Computed values

Crystal & Functional & Broken-symmetry doublet–quartet energy difference, E(BS doublet) − E(quartet) [kJ mol⁻¹] \\
\hline
gaseous CoCl2(NHMe2) & ωB97M(2)//PBE0-D3(BJ) & 50.4 \\
gaseous CoCl2(NH2Me) & PBE0-D3(BJ) & 72.8 \\